Computed values

Task: estimate the LAK on r²SCAN geometries result for an In atom (bonded to 5 O; 3.87 Å from the defect) at an O vacancy with one H 2.2 Å away (charge -1; as H on metal; the missing O was bonded to 2 In and 1 Ga; the metals nearest to the vacant site are In at 1.4 Å, In at 1.9 Å, Ga at 2.9 Å, Zn at 3.0 Å and Ga at 3.1 Å) in amorphous InGaZnO4 of low density (5.53 g/cm³) (remark: such values missed their lab check, which had only other elements; a learned potential made the glass; it may ionize in a larger cell; metals trap two of the electrons, and in HSE06 such forms are almost never as stable as charge +1).
Answer: C_Q(¹¹⁵In) -245 MHz

Q: What does HSE06 on r²SCAN geometries give for an In atom (bonded to 6 O; 2.98 Å from the defect) at interstitial H (charge +1; as a hydroxyl; nearest metals Ga at 2.3 Å, Ga at 2.6 Å, In at 2.6 Å, In at 3.0 Å and Ga at 3.0 Å) in amorphous phase of In-Ga-Zn-O with 2:3:1 cation stoichiometry (remark: such values missed their lab check, which had only other elements; a learned potential made the glass)?
A: The C_Q(¹¹⁵In) is -325 MHz.

Q: What does LAK on r²SCAN geometries give for an In atom (bonded to 6 O; 3.77 Å from the defect) at an O vacancy (charge +2; the missing O was bonded to 1 In and 2 Ga; nearest metals Ga at 1.7 Å, Ga at 2.0 Å, In at 2.5 Å, Ga at 3.0 Å and Ga at 3.0 Å) in amorphous ternary oxide containing indium and gallium in a mole ratio of 1 to 2 (remark: such values missed their lab check, which had only other elements; a learned potential made the glass)?
A: The C_Q(¹¹⁵In) is -164 MHz.

Task: estimate the r²SCAN result for an In atom (bonded to 6 O; 2.99 Å from the defect) at interstitial H (charge -1; as H on metal; nearest metals In at 1.9 Å, In at 2.0 Å, Zn at 2.5 Å, In at 3.0 Å and In at 3.6 Å) in amorphous phase of In-Ga-Zn-O with 10:1:1 cation stoichiometry (remark: such values missed their lab check, which had only other elements; a learned potential made the glass; usually not the lowest form at this charge).
Answer: C_Q(¹¹⁵In) 238 MHz and quadrupole asymmetry parameter η 0.24

Q: What does r²SCAN give for an In atom (bonded to 5 O; to 6 O without the defect; 3.63 Å from the defect) at interstitial H (charge -1; as H on metal; nearest metals In at 1.8 Å, In at 2.0 Å, In at 3.0 Å, In at 3.4 Å and Ga at 3.5 Å) in amorphous ternary oxide containing indium and gallium in a mole ratio of 2 to 1 (remark: such values missed their lab check, which had only other elements; a learned potential made the glass; usually not the lowest form at this charge; includes a lasting rearrangement of the glass)?
A: The C_Q(¹¹⁵In) is 330 MHz and the quadrupole asymmetry parameter η is 0.82.

Task: estimate the LAK on r²SCAN geometries result for an In atom (bonded to 5 O; 3.86 Å from the defect) at an O vacancy holding two H (charge 0; as two H on metals; the missing O was bonded to 2 In and 1 Ga; nearest metals In at 1.8 Å, Ga at 2.0 Å, In at 2.9 Å, Zn at 3.1 Å and In at 3.3 Å) in amorphous phase of In-Ga-Zn-O with 3:1:1 cation stoichiometry (remark: such values missed their lab check, which had only other elements; a learned potential made the glass; includes a lasting rearrangement of the glass).
Answer: C_Q(¹¹⁵In) 311 MHz

Task: estimate the r²SCAN result for an In atom (bonded to 5 O and 1 H; to 6 O without the defect; 2.13 Å from the defect) at an O vacancy holding one H (charge +1; as H on metal; the missing O was bonded to 4 In; nearest metals In at 2.0 Å, In at 2.3 Å, In at 2.4 Å, In at 2.8 Å and In at 4.0 Å) in amorphous In2O3 (remark: such values missed their lab check, which had only other elements; a learned potential made the glass).
Answer: C_Q(¹¹⁵In) -232 MHz and quadrupole asymmetry parameter η 0.75

Task: estimate the HSE06 on r²SCAN geometries result for an In atom (bonded to 5 O and 1 H; to 6 O without the defect; 1.90 Å from the defect) at an O vacancy holding two H (charge 0; as two H on metals; the missing O was bonded to 2 In and 1 Zn; nearest metals Zn at 2.0 Å, In at 2.2 Å, In at 2.5 Å, Zn at 2.7 Å and In at 3.5 Å) in amorphous ternary oxide containing indium and zinc in a mole ratio of 5 to 1 (remark: such values missed their lab check, which had only other elements; a learned potential made the glass; includes a lasting rearrangement of the glass).
Answer: C_Q(¹¹⁵In) -223 MHz

Q: What does HSE06 on r²SCAN geometries give for an In atom (bonded to 5 O at 2.08 to 2.20 Å) in amorphous phase of In-Ga-Zn-O with 1:4:1 cation stoichiometry (defect-free, melt-quenched sample 3) (remark: such values missed their lab check, which had only other elements; a learned potential made the glass)?
A: The C_Q(¹¹⁵In) is 250 MHz.

Task: estimate the HSE06 on r²SCAN geometries result for an In atom (bonded to 4 O at 2.08 to 2.12 Å) in amorphous phase of In-Ga-Zn-O with 2:1:3 cation stoichiometry (defect-free, melt-quenched sample 5) (remark: such values missed their lab check, which had only other elements; a learned potential made the glass).
Answer: C_Q(¹¹⁵In) 208 MHz

Task: estimate the r²SCAN result for an In atom (bonded to 5 O; 3.88 Å from the defect) at an O vacancy holding one H (charge +1; as H on metal; the missing O was bonded to 2 In and 2 Zn; nearest metals Zn at 1.9 Å, In at 2.1 Å, Zn at 2.6 Å, In at 3.0 Å and In at 3.6 Å) in amorphous ternary oxide containing indium and zinc in a mole ratio of 1 to 1 (remark: such values missed their lab check, which had only other elements; a learned potential made the glass).
Answer: C_Q(¹¹⁵In) -102 MHz and quadrupole asymmetry parameter η 0.85

Q: What does LAK on r²SCAN geometries give for an In atom (bonded to 4 O; to 5 O without the defect; 2.17 Å from the defect) at an O vacancy with one H 2.3 Å away (charge -1; as H on metal; the missing O was bonded to 4 In; the metals nearest to the vacant site are Ga at 1.6 Å, In at 2.2 Å, In at 2.3 Å, In at 2.6 Å and In at 3.7 Å) in amorphous ternary oxide containing indium and gallium in a mole ratio of 3 to 1 (remark: such values missed their lab check, which had only other elements; a learned potential made the glass; it may ionize in a larger cell; metals trap two of the electrons, and in HSE06 such forms are almost never as stable as charge +1)?
A: The C_Q(¹¹⁵In) is 329 MHz.

Q: What does HSE06 on r²SCAN geometries give for an In atom (bonded to 5 O; 2.73 Å from the defect) at interstitial H (charge +1; as a hydroxyl; nearest metals Zn at 2.4 Å, Zn at 2.5 Å, Zn at 2.5 Å, Zn at 2.6 Å and In at 2.7 Å) in amorphous ternary oxide containing indium and zinc in a mole ratio of 1 to 5 (remark: such values missed their lab check, which had only other elements; a learned potential made the glass)?
A: The C_Q(¹¹⁵In) is 120 MHz.

Task: estimate the r²SCAN result for an In atom (bonded to 5 O; 3.25 Å from the defect) at an O vacancy holding two H (charge +2; as one H on metal and a hydroxyl; the missing O was bonded to 1 In and 3 Zn; nearest metals Zn at 1.7 Å, In at 1.9 Å, Zn at 2.2 Å, Zn at 2.7 Å and In at 3.3 Å) in amorphous ternary oxide containing indium and zinc in a mole ratio of 1 to 2 (remark: such values missed their lab check, which had only other elements; a learned potential made the glass).
Answer: C_Q(¹¹⁵In) 284 MHz and quadrupole asymmetry parameter η 0.71

Q: What does r²SCAN give for an In atom (bonded to 4 O; 3.31 Å from the defect) at an O vacancy with one H 3.4 Å away (charge -1; as H on metal; the missing O was bonded to 3 In and 1 Ga; the metals nearest to the vacant site are In at 1.5 Å, In at 2.0 Å, Ga at 2.2 Å, In at 3.3 Å and Ga at 3.6 Å) in amorphous ternary oxide containing indium and gallium in a mole ratio of 1 to 1 (remark: such values missed their lab check, which had only other elements; a learned potential made the glass; metals trap two of the electrons, and in HSE06 such forms are almost never as stable as charge +1)?
A: The C_Q(¹¹⁵In) is 417 MHz and the quadrupole asymmetry parameter η is 0.57.

Task: estimate the HSE06 on r²SCAN geometries result for an In atom (bonded to 5 O and 1 H; to 5 O without the defect; 1.78 Å from the defect) at an O vacancy holding one H (charge +1; as H on metal; the missing O was bonded to 3 In and 1 Zn; nearest metals In at 1.8 Å, Zn at 2.0 Å, In at 2.2 Å, Ga at 3.5 Å and Zn at 3.7 Å) in amorphous phase of In-Ga-Zn-O with 2:1:2 cation stoichiometry (remark: such values missed their lab check, which had only other elements; a learned potential made the glass; includes a lasting rearrangement of the glass).
Answer: C_Q(¹¹⁵In) -176 MHz

Task: estimate the LAK on r²SCAN geometries result for an In atom (with a share of the trapped electrons; neighbours O at 2.08, 2.22, 2.36 and 2.56 Å; nearest metal Zn at 3.11 Å; 2.16 Å from the defect) at interstitial H (charge -1; as a hydroxyl; nearest metals In at 2.2 Å, In at 2.5 Å, Zn at 2.5 Å, In at 2.9 Å and Zn at 3.2 Å) in amorphous ternary oxide containing indium and zinc in a mole ratio of 2 to 1 (remark: such values missed their lab check, which had only other elements; a learned potential made the glass; it may ionize in a larger cell; metals trap two of the electrons, and in HSE06 such forms are almost never as stable as charge +1).
Answer: C_Q(¹¹⁵In) -340 MHz and quadrupole asymmetry parameter η 0.42

Task: estimate the HSE06 on r²SCAN geometries result for an In atom (bonded to 6 O; 3.86 Å from the defect) at an O vacancy (charge +2; the missing O was bonded to 1 In and 2 Ga; nearest metals In at 2.4 Å, Ga at 2.4 Å, Zn at 2.7 Å, Zn at 2.8 Å and Zn at 3.0 Å) in amorphous phase of In-Ga-Zn-O with 1:2:1 cation stoichiometry (remark: such values missed their lab check, which had only other elements; a learned potential made the glass).
Answer: C_Q(¹¹⁵In) 152 MHz

Task: estimate the HSE06 on r²SCAN geometries result for an In atom (bonded to 5 O; to 6 O without the defect; 2.97 Å from the defect) at an O vacancy with two H 2.1 and 4.1 Å away (charge +2; as one H on metal and a hydroxyl; the missing O was bonded to 1 In and 2 Ga; the metals nearest to the vacant site are Ga at 2.4 Å, In at 2.5 Å, Ga at 2.6 Å, In at 3.2 Å and In at 3.3 Å) in amorphous phase of In-Ga-Zn-O with 3:2:1 cation stoichiometry (remark: such values missed their lab check, which had only other elements; a learned potential made the glass).
Answer: C_Q(¹¹⁵In) 193 MHz

Task: estimate the r²SCAN result for an In atom (bonded to 5 O; to 6 O without the defect; 2.78 Å from the defect) at an O vacancy holding two H (charge 0; as two H on metals; the missing O was bonded to 2 In and 2 Zn; nearest metals In at 2.0 Å, Zn at 2.1 Å, Zn at 2.2 Å, In at 2.9 Å and Ga at 3.1 Å) in amorphous phase of In-Ga-Zn-O with 1:1:4 cation stoichiometry (remark: such values missed their lab check, which had only other elements; a learned potential made the glass).
Answer: C_Q(¹¹⁵In) 277 MHz and quadrupole asymmetry parameter η 0.57

Q: What does HSE06 on r²SCAN geometries give for an In atom (neighbours O at 2.03, 2.08, 2.09 and 2.10 Å; nearest metal In at 3.13 Å; 2.41 Å from the defect) at an O vacancy (charge +2; the missing O was bonded to 4 In; nearest metals In at 2.2 Å, In at 2.4 Å, In at 2.5 Å, In at 2.7 Å and In at 3.6 Å) in amorphous phase of In-Ga-Zn-O with 4:1:1 cation stoichiometry (remark: such values missed their lab check, which had only other elements; a learned potential made the glass)?
A: The C_Q(¹¹⁵In) is -212 MHz and the quadrupole asymmetry parameter η is 0.65.

Q: What does HSE06 on r²SCAN geometries give for an In atom (bonded to 5 O at 2.08 to 2.34 Å) in amorphous ternary oxide containing indium and gallium in a mole ratio of 1 to 5 (defect-free, melt-quenched sample 6) (remark: such values missed their lab check, which had only other elements; a learned potential made the glass)?
A: The C_Q(¹¹⁵In) is -203 MHz.